First-principles data

HSE06 predicts that the sulfur-tin pair (SO–SnHf) in m-hafnium dioxide (charge -1, spin 1/2, on the O site with 3 Hf at a mean 2.08 Å, about C1 symmetry, nucleus: S with 1 Sn at 2.38 Å, 3 Hf at 2.39 to 3.06 Å and 1 O at 2.69 Å, part of the defect, 2.38 Å from the atom with the most spin) (remark: this charge is never the stable one; the isotropic part lacks core polarization) has an isotropic ³³S hyperfine constant of 44.1 MHz and a b(³³S) [A∥ = a + 2b] of 15.3 MHz.
r²SCAN on HSE06 geometries gives S on N's site next to S on N's site in wurtzite AlN (space group P63mc) (charge -1, spin 1/2, about Cs symmetry, nucleus: S with 4 Al at 2.21 to 2.37 Å, part of the defect, 3.35 Å from the atom with the most spin) (remark: the isotropic part lacks core polarization) an isotropic ³³S hyperfine constant of 0.69 MHz and a b(³³S) [A∥ = a + 2b] of 0.05 MHz.
r²SCAN on HSE06 geometries gives the sulfur-sulfur pair (SO–SO) in alpha-quartz silicon(IV) oxide (charge +1, spin 1/2, about C2 symmetry, nucleus: S with 2 Si at 2.13 to 2.15 Å, part of the defect and with the most spin, mean of 2 alike) (remark: the isotropic part lacks core polarization) an isotropic ³³S hyperfine constant of 78.3 MHz and a b(³³S) [A∥ = a + 2b] of 45.4 MHz.